First-principles data

## AlAs2GaN4 in I-4, #82
PBEsol results
atomic volume: 13.0 Å³/atom

## Hf3TaSiGe in Aem2, #39
PBEsol results
atomic volume: 17.8 Å³/atom

## InGa5P2Sb4 in P3m1, #156
r2SCAN results
atomic volume: 26.9 Å³/atom

## In2CO in R-3m, #166, biaxial ε∥ = +0.8%, (0001) plane
PET-MAD-S 1.6 (machine-learned potential) results
atomic volume: 14.9 Å³/atom

## Sc4SnSbTe2 in P2/m, #10
HSE06 results
atomic volume: 25.4 Å³/atom

## Hf4Zr2FeAs2 in Amm2, -3% uniaxial strain along [010]
r2SCAN results
atomic volume: 18.7 Å³/atom

## Pt5Au in P4/mmm
EAM (force field) results
atomic volume: 15.4 Å³/atom

## ZnTeSe2 in C2/m, #12
vdW-DF3-opt2 results
atomic volume: 23.8 Å³/atom